With r2SCAN-D4//ωB97X-D3(BJ), we obtain for the gas-phase dissociative ionization e⁻ + SiH(OEt)3 → Si(OEt)3⁺ + H + 2 e⁻ (remark: not checked against measurements) a thermodynamic threshold (T = 0 K) of 9.81 eV. Calculations on the electron-induced dipolar dissociation of gaseous BFBr₂ into Br⁻ and BFBr⁺ with B2GP-PLYP-D3(BJ)//ωB97X-D3(BJ) (remark: not checked against measurements) yield a thermodynamic threshold (T = 0 K) of 8.68 eV. With CCSD(T)//ωB97X-D3(BJ), we obtain for the gas-phase ion-pair formation e⁻ + NiH → Ni⁺ + H⁻ + e⁻ (remark: not checked against measurements) a thermodynamic threshold (T = 0 K) of 9.75 eV. With PBE0-D3(BJ)//ωB97X-D3(BJ), we obtain for the gas-phase dissociative ionization e⁻ + SiMe3(NHSiMe3) → SiMe2(NHSiMe3) + CH3⁺ + 2 e⁻ (remark: not checked against measurements) a thermodynamic threshold (T = 0 K) of 13.77 eV. Calculations on dissociative electron ionisation of an isolated GeCl₃(NiPr₂) molecule giving neutral GeCl₂(NiPr₂), Cl⁺ and 2 outgoing electrons with B2GP-PLYP-D3(BJ)//ωB97X-D3(BJ) (remark: not checked against measurements) yield a thermodynamic threshold (T = 0 K) of 16.65 eV. Calculations on the gas-phase electron-impact dissociative ionization e + AlF₃(CO) → AlF₃⁺ + CO + 2e with B2GP-PLYP-D3(BJ)//ωB97X-D3(BJ) (remark: not checked against measurements) yield a thermodynamic threshold (T = 0 K) of 15.00 eV. Calculations on dissociative electron ionisation of an isolated BCl(PH₃) molecule giving neutral B(PH₃), Cl⁺ and 2 outgoing electrons with PBE0-D3(BJ)//ωB97X-D3(BJ) (remark: not checked against measurements; a ground state's spin is unsure; the neutral has a lower form) yield a thermodynamic threshold (T = 0 K) of 17.62 eV. With r2SCAN-D4//ωB97X-D3(BJ), we obtain for the electron-induced dipolar dissociation of gaseous GaF₂ into F⁻ and GaF⁺ (remark: not checked against measurements) a thermodynamic threshold (T = 0 K) of 10.29 eV.